First-principles data

| Formula | Space group | Case | Theory | Remark | Result |
|---|---|---|---|---|---|
| TiHfZr<sub>7</sub> | P-6m2, No. 187 | - | HSE06 hybrid DFT | - | DOS near E<sub>F</sub> (about ±0.4 eV) 0.690 states/eV per atom; excess enthalpy over a mechanical mixture of P6/mmm TiZr<sub>8</sub> and P6/mmm TiHf<sub>8</sub> -18.18 meV per atom |
| InGa<sub>3</sub>Al<sub>4</sub>As<sub>8</sub> | Pm, No. 6 | neutral indium vacancy defect (Vac<sub>In</sub>), 64 atoms per supercell, pure elements as reference | r2SCAN+D4 | doubtful: it includes the strain energy of another functional's geometry | E<sub>f</sub> 3.6 eV |
| SrMg<sub>3</sub>Hf<sub>2</sub>Zr<sub>2</sub>Sb<sub>8</sub> | C2/m, No. 12 | - | HSE06 hybrid DFT | doubtful | DOS near E<sub>F</sub> (about ±0.4 eV) 0.186 states/eV per atom |
| TiPd<sub>12</sub>Sn<sub>3</sub> | P4/mmm, No. 123 | - | TM | - | DOS near E<sub>F</sub> (about ±0.4 eV) 0.338 states/eV per atom |
| PdPtGe | I-4m2 | (100) surface, 7.9 Å film | HSE06 hybrid DFT | - | work function Φ 4.9 eV |
| half-Heusler TiNiGe(110) | - | 5.9 Å thick layer | GGA-PBEsol | - | calculated band gap 0.0 eV |
| La<sub>6</sub>In<sub>2</sub>Al | P-62m, No. 189 | - | GGA-PBEsol | - | mean atomic volume 31 A^3/atom |
| Ni<sub>2</sub>InTe | Pbcm, No. 57 | neutral tellurium antisite on the indium site (Te<sub>In</sub>), 32-atom simulation cell | GGA-PBEsol | - | DOS near E<sub>F</sub> (about ±0.4 eV) 0.552 states/eV per atom |